DFT results

DFT-HSE06 predicts that a (110)-oriented ThSi2-type YSi₂ surface (space group I4₁/amd, #141) (5.5 Å thick layer) (remark: doubtful: it includes the strain energy of another functional's geometry) has an E_surf of 0.80 J m⁻².
DFT-HSE06 predicts that a (010)-oriented orthorhombic Ba₃MgGe₂ surface (space group Ibam, #72) (23.0 Å thick layer) has an E_surf of 0.40 J m⁻².
DFT-PBEsol predicts that a (110)-oriented tetragonal Co₂Pt₃ surface (space group I4/mmm, #139) (3.8 Å thick layer) has an E_surf of 2.51 J m⁻².
r²SCAN+rVV10 predicts that a (100)-oriented tetragonal Au₂Cu₂SnBi surface (space group I4mm, #107) (8.4 Å thick layer) has an E_surf of 1.03 J m⁻².
DFT-r2SCAN gives the (110) surface of HfZr3CN3 (space group P4mm) (4.6 Å film) an E_surf of 1.68 J m⁻².
SG4 predicts that a (101̄0)-oriented hexagonal Sc₂ZrAl₆ surface (space group P6/mmm, #191) (6.6 Å thick layer) (remark: doubtful: it includes the strain energy of another functional's geometry) has an E_surf of 1.51 J m⁻².
DFT-r2SCAN gives a (100)-oriented tetragonal SrInN surface (space group P4/nmm, #129) (9.6 Å thick layer) an E_surf of 0.90 J m⁻².
SevenNet-0 (machine-learned potential) predicts that a (100)-oriented orthorhombic VW surface (space group Cmmm, #65) (7.7 Å thick layer) has an E_surf of 4.60 J m⁻².
DFT (LDA) predicts that a (112̄0)-oriented rhombohedral BaPdAg₂ surface (space group R3̄m, #166) (9.3 Å thick layer) has an E_surf of 1.12 J m⁻².
SevenNet-0 (machine-learned potential) gives a (101)-oriented tetragonal U₂O₂Te surface (space group I4/mmm, #139) (3.7 Å thick layer) an E_surf of 0.90 J m⁻².
DFT-PBEsol predicts that a (110)-oriented cubic Ba₂AuSb surface (space group Fm3̄m, #225) (14.3 Å thick layer) has an E_surf of 0.50 J m⁻².
DFT-PBEsol gives a (100)-oriented tetragonal YFePdSi₂ surface (space group I4̄m2, #119) (7.9 Å thick layer) an E_surf of 2.06 J m⁻².
DFT-PBEsol predicts that a (0001)-oriented trigonal RhPt₂Ga₂ surface (space group P3̄m1, #164) (10.4 Å thick layer) has an E_surf of 1.52 J m⁻².
HSE03 gives a (010)-oriented orthorhombic Au₄InSn₂ surface (space group Pbam, #55) (15.6 Å thick layer) (remark: doubtful: it includes the strain energy of another functional's geometry) an E_surf of 0.58 J m⁻².
DFT-PBEsol gives a (100)-oriented tetragonal UBi₂ surface (space group P4/nmm, #129) (4.4 Å thick layer) (remark: not the ground state) an E_surf of 0.90 J m⁻².
DFT-PBEsol predicts that a (101̄0)-oriented trigonal Fe₇Co₂ surface (space group P3̄m1, #164) (6.9 Å thick layer) has an E_surf of 3.01 J m⁻².
r²SCAN+SOC predicts that a (100)-oriented tetragonal HfTi₂Al₂ surface (space group P4/mbm, #127) (11.1 Å thick layer) (remark: doubtful: it includes the strain energy of another functional's geometry) has an E_surf of 2.13 J m⁻².
r²SCAN+D3(BJ)-ATM gives a (110)-oriented tetragonal TiS surface (space group I4₁md, #109) (11.3 Å thick layer) an E_surf of 1.81 J m⁻².
r²SCAN+rVV10 gives a (101)-oriented tetragonal Zr₄CoGa surface (space group P4/mcc, #124) (8.3 Å thick layer) (remark: doubtful: it includes the strain energy of another functional's geometry) an E_surf of 1.99 J m⁻².
DFT-PBEsol gives a (112̄0)-oriented rhombohedral Mo₂Ru₄CuAl surface (space group R3̄m, #166) (4.3 Å thick layer) an E_surf of 2.63 J m⁻².
DFT-r2SCAN predicts that a (101̄0)-oriented hexagonal HfAuAl surface (space group P6̄2m, #189) (5.8 Å thick layer) has an E_surf of 2.14 J m⁻².
WC predicts that the (100) surface of NaMg2AlS4 (space group I-42m) (15.0 Å film) (remark: doubtful: it includes the strain energy of another functional's geometry) has an E_surf of 0.78 J m⁻².
DFT-PBEsol predicts that a (110)-oriented cubic SrCaGe surface (space group F4̄3m, #216) (7.8 Å thick layer) has an E_surf of 0.68 J m⁻².
MACE-MPA-0 (machine-learned potential) gives a (112̄0)-oriented rhombohedral V₆Mo surface (space group R3̄, #148) (16.7 Å thick layer) an E_surf of 2.94 J m⁻².
MACE-MPA-0 (machine-learned potential) predicts that a (010)-oriented monoclinic FePdSb₄ surface (space group P2₁/c, #14) (12.7 Å thick layer) (remark: doubtful: the cells may differ in a second way, such as a distortion that only some of them made, so their differences needn't come from the stated change) has an E_surf of 0.40 J m⁻².
DFT-r2SCAN gives a (100)-oriented tetragonal CaAgAsO₄ surface (space group I4̄, #82) (13.9 Å thick layer) (remark: doubtful: it includes the strain energy of another functional's geometry) an E_surf of 0.55 J m⁻².
vdW-DF3-opt2 predicts that a (100)-oriented tetragonal MgGa₂SiAs₄ surface (space group I4̄2m, #121) (14.4 Å thick layer) (remark: doubtful: it includes the strain energy of another functional's geometry) has an E_surf of 1.20 J m⁻².
HISS gives the (010) surface of MgSnO2 (space group Ama2) (9.3 Å film) (remark: doubtful: it includes the strain energy of another functional's geometry) an E_surf of 0.89 J m⁻².
DFT (LDA) gives a (010)-oriented monoclinic Mg₃S₂Se surface (space group Cc, #9) (12.2 Å thick layer) (remark: doubtful: it includes the strain energy of another functional's geometry) an E_surf of 0.63 J m⁻².
DFT (LDA) gives a (110)-oriented monoclinic Y₃CoTe surface (space group P2₁/m, #11) (6.9 Å thick layer) (remark: doubtful: it includes the strain energy of another functional's geometry) an E_surf of 1.30 J m⁻².
r²SCAN+rVV10 gives a (100)-oriented monoclinic Co₂Ge₃O₈ surface (space group C2/m, #12) (14.3 Å thick layer) (remark: doubtful: it includes the strain energy of another functional's geometry) an E_surf of 0.91 J m⁻².
r²SCAN+SOC predicts that the (100) surface of CsAlH2 (space group Cmcm) (11.9 Å film) (remark: doubtful: it includes the strain energy of another functional's geometry) has an E_surf of 0.34 J m⁻².